rutile VO2 (P42/mnm, no. 136)
functional: r2SCAN+U
zz component of the V electric-field-gradient tensor in its principal axis system: 4.35 ×10²¹ V/m²
η_Q(V): 0.32
magnitude of e²qQ/h at the V site: 5.47 MHz
highest NQR transition frequency for V: 1.16 MHz
zz component of the O electric-field-gradient tensor in its principal axis system: -2.62 ×10²¹ V/m²
η_Q(O): 0.22

GaAgGe2O6 (C2/c, no. 15)
functional: r2SCAN meta-GGA
incompressibility: 59 GPa

ScHgTlBr6 (P312, no. 149)
functional: r2SCAN+rVV10
4p orbital population per Br atom (occupied states): 5.4
band center ε_4p − E_VBM of occupied Br states: -1.94 eV

PaNa5S5 (C2/m, no. 12)
functional: r2SCAN shifted to the HSE06 gap
direct absorption edge (α = 1 μm⁻¹): 3.18 eV
calculated E_onset − E_g: 0.05 eV
direct absorption edge (α = 10 μm⁻¹): 3.25 eV
direct optical absorption coefficient α at λ = 589 nm: 0.00 per μm
η_max of an ideal 0.5 μm thick solar cell (direct transitions only): 2.9 %

Ni4HfSc2Ge4 (Immm, no. 71)
functional: r2SCAN meta-GGA
abs. cross section per particle volume (small sphere in water, 400–700 nm): 14 μm²/μm³
abs. cross section per particle volume (small sphere in water, 700–1350 nm): 4.9 μm²/μm³

Pd3Ca4Si (Pmm2, no. 25)
functional: r2SCAN meta-GGA
minimum palladium–silicon bond distance d_min: 2.40 Å
shortest Pd–Pd distance: 2.72 Å
minimum calcium–palladium bond distance d_min: 2.97 Å

Ti4SnC2S (P-6m2)
functional: r2SCAN meta-GGA
abs. cross section per particle volume (small sphere in water, 400–700 nm): 15 μm²/μm³
abs. cross section per particle volume (small sphere in water, 700–1350 nm): 5.4 μm²/μm³

KLiTlF5 (C2/c)
functional: r2SCAN meta-GGA
E_above_hull: 37 meV per atom
cohesive energy: 3.68 eV atom⁻¹
volumetric mass density: 4.37 g/cc
formation energy per atom including spin-orbit coupling: -2.552 eV atom⁻¹

Mo6Ta2Ti (P-31m, no. 162)
functional: r2SCAN meta-GGA
density of states at the Fermi energy: 0.64 per eV per atom

Ti10GaSb6 (P-31m)
functional: r2SCAN meta-GGA
worst-axis ρ_0λ: 40.9 ×10⁻¹⁶ Ω m²

Pd3Rh (I4/mmm, no. 139)
functional: r2SCAN meta-GGA
average volume of rhodium atoms by Bader partitioning: 14.8 Å^3
average volume of palladium atoms by Bader partitioning: 14.7 Å^3

Ga3Co2 (P-3m1, no. 164)
functional: r2SCAN meta-GGA
Re(ε) at 633 nm: 0.83
Im(ε) at 633 nm: 10